Simulation summary

[HSE06 on r2SCAN geometries] low-density a-InGaZnO₄ model with ρ = 5.53 g·cm⁻³, O atom (bonded to 2 In and 2 Zn at 1.89 to 2.19 Å), pristine, quenched model 4 (remark: such values missed their lab check; a learned potential made the glass): quadrupole coupling C_Q of ¹⁷O = -1.64 MHz
[HSE06 on r2SCAN geometries] amorphous phase of In-Ga-Zn-O with 2:1:1 cation stoichiometry, O atom (neighbours Ga at 1.84 Å (which has 3 O), In at 2.13 Å (6 O), In at 2.15 Å (6 O); 3.07 Å from the defect) at an O vacancy (charge 0; the missing O was bonded to 1 In, 1 Ga and 1 Zn; nearest metals Zn at 1.5 Å, Ga at 1.7 Å, In at 2.1 Å, Ga at 2.9 Å and Zn at 3.5 Å) (remark: such values missed their lab check; a learned potential made the glass; the sign means little, as η is near 1): quadrupole coupling C_Q of ¹⁷O = 3.95 MHz, field-gradient asymmetry η = 0.91
[LAK on r2SCAN geometries] amorphous In-Ga-Zn oxide (In:Ga:Zn = 4:2:3), O atom (bonded to 2 In and 1 Zn at 1.99 to 2.04 Å), defect-free, quenched sample 2 (remark: such values missed their lab check; a learned potential made the glass): quadrupole coupling C_Q of ¹⁷O = 5.67 MHz
[DFT (r2SCAN)] a-GaZnO (Ga:Zn = 5:1), O atom (neighbours Ga at 1.78 Å (which has 4 O), Ga at 1.79 Å (5 O); 2.93 Å from the defect) at an O vacancy (charge 0; the missing O was bonded to 3 Ga; nearest metals Ga at 1.4 Å, Ga at 1.5 Å, Ga at 2.1 Å, Ga at 3.2 Å and Ga at 3.3 Å) (remark: such values missed their lab check; a learned potential made the glass): quadrupole coupling C_Q of ¹⁷O = 5.61 MHz, field-gradient asymmetry η = 0.81
[r2SCAN with semicore states] amorphous In-Ga-Zn oxide (In:Ga:Zn = 1:3:6), O atom (bonded to 4 Zn at 1.91 to 2.08 Å), defect-free, quenched sample 1 (remark: such values missed their lab check; a learned potential made the glass): quadrupole coupling C_Q of ¹⁷O = 3.13 MHz
[LAK on r2SCAN geometries] amorphous phase of In-Ga-Zn-O with 1:4:1 cation stoichiometry, O atom (bonded to 2 In and 1 Ga; 3.39 Å from the defect) at interstitial H (charge -1; as H on metal; nearest metals Ga at 1.6 Å, Ga at 2.5 Å, In at 2.7 Å, Ga at 2.9 Å and Ga at 3.4 Å) (remark: such values missed their lab check; a learned potential made the glass; usually not the lowest form at this charge): quadrupole coupling C_Q of ¹⁷O = 4.89 MHz
[LAK on r2SCAN geometries] amorphous phase of In-Ga-Zn-O with 3:1:2 cation stoichiometry, O atom (bonded to 3 In and 1 Zn; 3.38 Å from the defect) at an O vacancy (charge +2; the missing O was bonded to 1 In, 1 Ga and 2 Zn; nearest metals Zn at 2.3 Å, In at 2.7 Å, Zn at 2.7 Å, Ga at 2.9 Å and Ga at 3.3 Å) (remark: such values missed their lab check; a learned potential made the glass): quadrupole coupling C_Q of ¹⁷O = 2.77 MHz
[DFT (r2SCAN)] amorphous In-Ga-Zn oxide (In:Ga:Zn = 5:1:6), O atom (bonded to 2 In and 2 Zn at 1.93 to 2.24 Å), defect-free, quenched sample 2 (remark: such values missed their lab check; a learned potential made the glass; the sign means little, as η is near 1): quadrupole coupling C_Q of ¹⁷O = 2.13 MHz, field-gradient asymmetry η = 0.91
[HSE06 on r2SCAN geometries] amorphous phase of In-Ga-Zn-O with 1:1:2 cation stoichiometry, O atom (bonded to 2 In and 1 Zn; to 2 In and 2 Zn without the defect; 2.80 Å from the defect) at an O vacancy holding two H (charge 0; as two H on metals; the missing O was bonded to 1 In, 1 Ga and 2 Zn; nearest metals In at 1.9 Å, Zn at 2.4 Å, Zn at 2.4 Å, Ga at 2.7 Å and Zn at 3.4 Å) (remark: such values missed their lab check; a learned potential made the glass; includes a lasting rearrangement of the glass): quadrupole coupling C_Q of ¹⁷O = 3.64 MHz
[DFT (r2SCAN)] amorphous phase of In-Ga-Zn-O with 1:1:4 cation stoichiometry, O atom (bonded to 1 In and 3 Zn at 1.98 to 2.12 Å), pristine, quenched model 4 (remark: such values missed their lab check; a learned potential made the glass; the sign means little, as η is near 1): quadrupole coupling C_Q of ¹⁷O = 1.56 MHz, field-gradient asymmetry η = 0.97
[DFT (r2SCAN)] amorphous phase of In-Ga-Zn-O with 4:1:1 cation stoichiometry, O atom (bonded to 1 In and 2 Ga; 2.47 Å from the defect) at an O vacancy holding one H (charge -1; as H on metal; the missing O was bonded to 1 In and 2 Ga; nearest metals Zn at 1.7 Å, In at 1.8 Å, In at 2.3 Å, In at 2.4 Å and Ga at 3.5 Å) (remark: such values missed their lab check; a learned potential made the glass; metals trap two of the electrons, and in HSE06 such forms are almost never as stable as charge +1): quadrupole coupling C_Q of ¹⁷O = 4.50 MHz, field-gradient asymmetry η = 0.81
[LAK on r2SCAN geometries] amorphous phase of In-Ga-Zn-O with 10:1:1 cation stoichiometry, O atom (bonded to 4 In; 3.80 Å from the defect) at interstitial H (charge -1; as H on metal; nearest metals In at 1.8 Å, In at 2.1 Å, In at 2.8 Å, In at 2.8 Å and In at 2.8 Å) (remark: such values missed their lab check; a learned potential made the glass; usually not the lowest form at this charge): quadrupole coupling C_Q of ¹⁷O = 2.58 MHz
[HSE06 on r2SCAN geometries] amorphous phase of In-Ga-Zn-O with 5:1:3 cation stoichiometry, O atom (neighbours Ga at 1.89 Å (which has 4 O), Zn at 2.02 Å (4 O), In at 2.24 Å (6 O), In at 2.42 Å (5 O); 2.7 Å from the defect) at an O vacancy (charge 0; the missing O was bonded to 4 In; nearest metals In at 1.7 Å, In at 1.9 Å, In at 2.1 Å, In at 2.6 Å and Zn at 3.2 Å) (remark: such values missed their lab check; a learned potential made the glass; it may ionize in a larger cell): quadrupole coupling C_Q of ¹⁷O = 1.91 MHz, field-gradient asymmetry η = 0.44
[LAK on r2SCAN geometries] amorphous In2O3, O atom (bonded to 3 In; 2.71 Å from the defect) at an O vacancy holding two H (charge 0; as two H on metals; the missing O was bonded to 4 In; nearest metals In at 1.8 Å, In at 2.4 Å, In at 2.5 Å, In at 3.1 Å and In at 3.7 Å) (remark: such values missed their lab check; a learned potential made the glass): quadrupole coupling C_Q of ¹⁷O = 4.56 MHz
[DFT (r2SCAN)] amorphous In-Zn oxide (In:Zn = 2:1), O atom (bonded to 3 In and 1 Zn; 3.77 Å from the defect) at interstitial H (charge +1; as a hydroxyl; nearest metals Zn at 2.7 Å, In at 2.7 Å, In at 2.9 Å, Zn at 3.0 Å and In at 3.2 Å) (remark: such values missed their lab check; a learned potential made the glass): quadrupole coupling C_Q of ¹⁷O = 2.66 MHz, field-gradient asymmetry η = 0.62
[DFT (r2SCAN)] a-InGaO (In:Ga = 1:2), O atom (bonded to 2 In and 1 Ga at 1.86 to 2.11 Å), pristine, quenched model 1 (remark: such values missed their lab check; a learned potential made the glass): quadrupole coupling C_Q of ¹⁷O = 4.83 MHz, field-gradient asymmetry η = 0.47